InGaZnO₄ (R3m) doped with titanium to 7.7×10²⁰ atoms/cm³ (6.25% of the zinc sites), crystalline, Ga and Zn in distinct layers, ordered neutral dopants, lattice constants fixed at pristine r2SCAN values, SOC neglected; TASK on r²SCAN geometries (remark: not checked against measurements); mean energy of the fourth-lowest Ti d level in the conduction band (above the valence band edge) 5.97 eV; bottom of the fourth-lowest Ti d level in the conduction band (above the valence band edge) 5.82 eV; top of the fourth-lowest Ti d level in the conduction band (above the valence band edge) 6.18 eV; filling of the fourth-lowest Ti d level in the conduction band 0.0 %; share on Ti of the fourth-lowest Ti d level in the conduction band 40 %
unsupported 5-cation-layer (111) slab cleaved from ferroelectric o-Hf₀.₅Zr₀.₅O₂ (Pca21), polar axis along c, alternating Hf and Zr planes, 3 H₂O adsorbed on each surface and 1 H⁺ transferred from the positive to the negative surface per 45 Å² cell; one-shot HSE06 on r²SCAN+rVV10 orbitals and geometries (remark: not checked against measurements; sensitive to the arrangement of H; the k-mesh can miss a band edge); IP of the P+ surface 7.73 eV; ionization potential of the negatively polarized surface 6.74 eV; Eea (positively polarised face) 2.05 eV; E_vac − E_CBM at the negative polar face 1.06 eV; calculated electronic band gap (counting any surface states) 5.68 eV
near-interface H_i at the GaN(0001)/Al₂O₃ interface, z = 4.6 Å into the a-Al₂O₃ from interface 2, GaN N face (0001̄) against amorphous Al₂O₃, coordination 1 O (q = +1) and 1 Al (q = -1); TASK (remark: one site in one model; shallow levels aren't counted; its depth differs with its charge); energetically favoured charge state with EF at the top of the GaN valence band 1 e; stable defect charge state at EF = EC of GaN -1 e
Ga1 N1, substitutional B on the Ga site (B(Ga)), spin state with total moment 1 μB for defect charge +1 and 0 μB for defect charge 0; r²SCAN (remark: one charge would lose its carrier to a band; from an extrapolated curve; such values missed their lab check); ΔE_rel at q = +1, initial geometry q = 0 0.91 eV; Huang–Rhys factor S for relaxation in charge state +1 from the geometry of charge state 0 25
interstitial O in a stack of amorphous Ta2O5 between TiN(001) electrodes with 5.2 more O per nm², 1.8 Å from the electrode's outer plane at interface 1, 8.6×10¹³ per cm²; LAK (remark: one site in one model); defect-to-electrode electron transfer (Bader charge analysis) -1.15; net Bader charge of the O atom -1.14 e
(0001) surface of β-Si₃N₄ bearing 6.0 NH₂ and 6.0 NH per square nanometer, band of the twist of CH2 bonded to C and N (3 modes per cell) at the reacting site after the step N-H* + Hf(NEtMe)4 → N-Hf(NEtMe)3* + HNEtMe, supercell cross-section 1.5 nm²; r²SCAN+rVV10 (remark: the product may have lower forms); weight of the assigned motion in the band 66 %
HCl-covered rutile TiO₂(110) (0.9 HCl/nm², initially bare), 1.15 nm^2 surface supercell; r²SCAN+rVV10 (remark: sensitive to the slab's thickness); E_vac(modified) − E_vac(unmodified), each relative to the potential deep in the slab 0.14 eV
S segregant at the Ta-terminated Ir(111)/WC-type TaN(0001) coincidence interface, substituting for Ir 0.7 Å from the interface plane, one solute atom per 1.02 nm², matched at 16:13 surface cells, rotated by 13.9°, TaN strained by 2.7% and 2.7%; r²SCAN (remark: not checked against measurements; an idealized interface, with no sites tried inside the TaN; the solute relaxes over 1 Å off that site); impurity segregation energy with respect to the substitutional position in bulk Ir (negative = attractive) -1.10 eV
gaseous RuF(CO)3⁺, singlet, cation of: tricarbonylfluororuthenium; ωB97X-D3(BJ); ruthenium–fluorine distance 1.857 Å; shortest distance from the central ruthenium atom to a ligand carbon atom 1.871 Å; longest Ru–C distance from the central atom to a ligand 1.961 Å; smallest C–Ru–C bond angle 88 degrees; widest C–Ru–C angle 89 degrees; C-Ru-F bond angle (min.) 104 degrees
wurtzite Al₀.₆₇Sc₀.₃₃N with 8.33% Ga on the cation sublattice, (0001) film under +1% biaxial strain, one quasirandom Al₂₈Sc₁₆Ga₄N₄₈ supercell, lowest of the unconstrained polarization-reversal paths found, 48 f.u. reversed; r²SCAN (remark: not checked against measurements); ΔEsw (switching barrier) 58.3 meV per formula unit
SiO₂ glass with six Si atoms per OH group (represented by Si₃₆O₇₅H₆), reaction Si-O + HF → Si-F + H-O of one molecule with one Si-O bond, product state for one 1.61 Å Si–O bond chosen for a low-energy transition state, attacked Si bonded to 4 O, leaving O bonded to 2 Si with a bond angle of 130°; r²SCAN+rVV10 (remark: the glass is a bond-switching model; the attacked bond doesn't fully break); Bader charge on Si at the site of attack 3.28 e; Bader charge on the leaving O atom -1.51 e; QTAIM charge of the molecule's F atom -0.85 e; Bader effective charge of the H atom that undergoes transfer 0.68 e
reaction Li(OH)⁺(g) → Li⁺(g) + OH(g); ωB97M-V//ωB97X-D3(BJ) (remark: not checked against measurements); reaction energy for dissociation at 0 K 0.99 eV
fragmentation of gas-phase SbH₂(NH₂)⁺ to NH₂⁺ and neutral SbH₂; ωB97M-V//ωB97X-D3(BJ) (remark: not checked against measurements); reaction energy for dissociation at 0 K 5.08 eV
interstitial O in a stack of amorphous HfO2 and amorphous SiO2 between TiN(001) electrodes with 1.7 more O per nm², 10.5 Å from the electrode's outer plane at interface 1 (with the amorphous HfO2) and 1.7 Å from the boundary between the oxides, in the amorphous HfO2, 8.6×10¹³ per cm²; LAK (remark: one site in one model; the defect moves or rebonds away from this site; includes a wider rearrangement of the stack; only one void was searched; not checked against measurements); E_f(EF,electrode) relative to molecular O₂ -5.77 eV
In-Ga-Zn oxide (amorphous, 2:1:1 metal atomic ratio), O atom (bonded to 2 In and 1 Ga; 3.87 Å from the defect) at interstitial H (charge +1; as a hydroxyl; nearest metals Zn at 2.3 Å, Ga at 2.4 Å, Zn at 2.9 Å, Zn at 3.0 Å and In at 3.0 Å); LAK on r²SCAN geometries (remark: such values missed their lab check; a learned potential made the glass; the structure isn't a minimum in HSE06); ¹⁷O NMR quadrupolar coupling parameter C_Q 4.76 MHz
alpha-quartz SiO₂ (P3₂21), complex formed by substitutional Ge on the Si site and substitutional F on the O site (Ge(Si)–F(O)), charge 0, spin 1/2, about C1 symmetry, nucleus: F with 1 Si at 1.58 Å, part of the defect, 2.93 Å from the atom with the most spin; r²SCAN on HSE06 geometries (remark: in a test radical the isotropic part was over 25% off the all-electron value); ¹⁹F isotropic hfc constant 7.33 MHz; anisotropic ¹⁹F hyperfine constant b (A∥ = a + 2b) 1.50 MHz
calcium- and niobium-codoped wurtzite GaN, with 33.3% and 16.7% of cation sites occupied, respectively, stress-free, Ga₂₄Ca₁₆Nb₈N₄₈ SQS supercell, one configuration, monodomain; LDA (remark: the same calculation in r2SCAN+rVV10 missed its lab check; functionals disagree widely); effective piezoelectric coefficient d33,f of a clamped film along c 14.56 pm/V
Ag (Fm3̄m), substitutional In-Pt pair (both on Ag sites), 108-atom host supercell; RPBE on rescaled r²SCAN geometries (remark: the same calculation in r2SCAN missed its lab check on indium's pairs in Cu and Ag); binding energy of the lowest-energy configuration found (positive = attractive) 0.106 eV
polar orthorhombic (Pca21) Hf₀.₅Zr₀.₅O₂ with Ti on 6.25% of the cation sites, ε = -1% (biaxial), (001) film, Hf₁₅Zr₁₅Ti₂O₆₄ SQS supercell, uniform P reversal, oxygen moving across the cation planes via a Pbcm structure; LDA (remark: not checked against measurements); ΔEsw (switching barrier) 130.7 meV per formula unit; total energy change on polarization reversal with the dopant configuration frozen 0.2 meV per formula unit; switched charge density along c divided by two (Ps) 66.5 μC cm⁻²
gas-phase reaction MgCl(SH) → MgCl + SH; CCSD(T)//PBE0-D3(BJ) (remark: not checked against measurements); bond dissociation enthalpy, ΔH_298 343.0 kJ/mol
amorphous InGaZnO4 (cooled at 3 K/ps), Ga atom (bonded to 4 O; 2.33 Å from the defect) at interstitial H (charge -1; as a hydroxyl; nearest metals Zn at 2.3 Å, Ga at 2.3 Å, In at 2.5 Å, Ga at 2.8 Å and In at 2.8 Å); r²SCAN (remark: such values missed their lab check; a learned potential made the glass; it may ionize in a larger cell; metals trap two of the electrons, and in HSE06 such forms are almost never as stable as charge +1; the sign means little, as η is near 1); ⁷¹Ga quadrupolar coupling constant C_Q 11.5 MHz; η (EFG) 1
the gas-phase dissociative ionization e⁻ + AsO(OH)2 → AsO(OH)⁺ + OH + 2 e⁻; CCSD(T)//ωB97X-D3(BJ) (remark: not checked against measurements); 0 K thermochemical threshold energy 12.19 eV
H-terminated Si(001)-(2×1) under −3.0% biaxial strain, neutral Ge atom on Si's site, periodic surface cell, 2.22 nm²; r²SCAN+rVV10; mean Ge–host bond length with Ge in the top atomic layer 2.38 Å; mean Ge–host bond distance with Ge in the 2nd atomic layer 2.37 Å; mean length of the Ge atom's bonds to the host (in the third atomic layer (between the dimer rows)) 2.38 Å; mean length of the Ge atom's bonds to the host (in the third atomic layer (under a dimer row)) 2.35 Å; mean length of the Ge atom's bonds to the host (in the fourth atomic layer (between the dimer rows)) 2.38 Å; mean length of the Ge atom's bonds to the host (in the fourth atomic layer (under a dimer row)) 2.34 Å
(401)-oriented Ir surface (Fm3̄m), unreconstructed (100) vicinal; r²SCAN+rVV10 on rescaled PBEsol geometries (remark: not checked against measurements); work function Φ 5.36 eV [observed: Ir (fcc, Fm-3m): work function 5.27 eV]